{"formula": "monoclinic HfO2", "case": "Sr on the Hf site neighboring S on the O site, charge -1, spin 1/2, on the O site with 3 Hf at a mean 2.08 Å, about C1 symmetry, nucleus: S with 2 O at 2.33 to 2.56 Å, 3 Hf at 2.44 to 2.73 Å and 1 Sr at 2.92 Å, part of the defect and with the most spin", "xc": "r²SCAN on HSE06 geometries", "remark": "this charge is never the stable one", "³³S NQCC [MHz]": -28.7, "spin-up minus spin-down electron count in the atom's Voronoi cell [electrons]": 0.557}
{"formula": "Ru(dmpd)2 adsorbed on Ru(10-15) precovered with 5.9 O per nm²", "case": "1.69 nm² cell, dmpd: 2,4-dimethylpentadienyl", "xc": "optB88-vdW//rev-vdW-DF2", "remark": "the same calculation in rev-vdW-DF2 missed its lab check on clean surfaces; the layer rearranges into a higher form than its reference, and a lower one may exist; an adsorbed state may be short-lived; the search may have missed a lower arrangement of the layer; it binds differently on the clean surface", "adsorption energy penalty vs. the clean surface (positive = weaker binding) [eV]": 1.71}